Calculated properties

According to r2SCAN+rVV10, AgHg2BSe4 [I-4] has an occupation n_4d per Ag atom of 9.8, a band center ε_4d − E_VBM of occupied Ag states of -3.47 eV, an occupation n_5d per Hg atom of 10, a band center ε_5d − E_VBM of occupied Hg states of -6.88 eV, an occupation n_2p per B atom of 2.3 and an occupation n_4p per Se atom of 4.6.

According to DFT-r2SCAN, La2MnAlS6 [P2_1/c] has an occupation n_3p per S atom of 4.7 and a band center ε_3p − E_VBM of occupied S states of -2.27 eV.